compound & system & functional & remark & reaction energy (each species adsorbed separately) [eV] \\
\hline
the reaction NH3* + O* → NH2* + OH* on Rh(111) precovered with 9.9 O per nm² & 1.01 nm² cell & rev-vdW-DF2 & not checked against measurements; the layer rearranges into a higher form than its reference, and a lower one may exist; the search may have missed a lower arrangement of the layer & 0.84 \\